## O(2×2)/Ru(0001) surface with hcp-site O at 1/4 ML coverage, C atom (in C2H5; bonded to 3 H and C) of reacted RuCpEt(CO)2 (split into C7H5O2Ru (on Ru) and C2H5 (on Ru)), surface coverage 0.99 nm⁻²
r2SCAN on r2SCAN+rVV10 geometries results
remark: other products may be lower
ground-state QTAIM charge of C: -0.02 e
final-state Bader charge of C, including the core-hole charge: -1.10 e
adsorbate's uptake of Bader electrons in response to core ionisation (overstates the charge transfer): 0.64

## α-cristobalite SiO2(101) with 4.9 single silanols per nm², C atom (in C4H13HfN2O; bonded to 3 H and N; C-N 1.45 Å) of the adsorbed product of the step O-Hf(C5H5)(NMe2)2* + H2O → O-Hf(NMe2)2(OH)* + CpH (earlier: HfCp(NMe2)3 binds at O-H and loses NMe2 as HNMe2), coverage 0.61 per nm²
r2SCAN on r2SCAN+rVV10 geometries results
remark: the product may have lower forms
ground-state QTAIM charge of C: 0.41 e
final-state Bader charge of C, including the core-hole charge: -0.75 e
adsorbate's uptake of Bader electrons in response to core ionisation (overstates the charge transfer): 0.11